Simulation summary

compound & symmetry & case & functional & result \\
\hline
PdTe2 & Pnma & neutral Pd vacancy, 24-atom cell & SG4 & density of states within about 0.4 eV of the Fermi energy 0.493 states/eV per atom \\
TiCo4Pt & F-43m & neutral Pt vacancy, 24-atom cell & DFT-LDA & density of states within about 0.4 eV of the Fermi energy 1.421 states/eV per atom; near-E$_{F}$ spin polarization -55.22 %; net spin magnetisation per cell 20.75 Bohr magnetons; largest on-site spin moment 1.387 Bohr magnetons \\
Nb6RuAu & Pm-3 & neutral Ru vacancy, 32-atom cell & HISS & density of states within about 0.4 eV of the Fermi energy 0.691 states/eV per atom \\
SrCa$_{3}$Ag$_{8}$Al$_{8}$ & I4mm, no. 107 & - & r2SCAN meta-GGA & density of states within about 0.4 eV of the Fermi energy 0.470 states/eV per atom; ΔE$_{mix}$ vs. P4/nmm SrAg$_{2}$Al$_{2}$ and P4/nmm CaAg$_{2}$Al$_{2}$ 1.008 meV/atom \\